Calculated properties

* vacancy of O at the head-to-tail 90° domain wall on (011) in polar orthorhombic (Pca21) HfO2, a twin that exchanges b and c, by the operation (a,c,b), charge 0, defect at (0.25, 0.75, 0.75) of the non-polar parent's cell, 3-fold O site, one defect per 74 Å² of wall, wall moving with oxygen staying in its cation tetrahedron: r2SCAN on r2SCAN+rVV10 geometries (remark: not checked against measurements) barrier for the same area of wall without the defect 0.064 eV
* GaMe3 adsorbed on Ge(100)-(2×1), with one Cl on each dimer atom, not dissociated, surface concentration 0.78E14 cm-2: r2SCAN+rVV10 (remark: at best metastable, as a reacted form is lower in r2SCAN+rVV10) net Bader charge on the adsorbate 0.00 e, vacuum level shift on adsorption 0.08 eV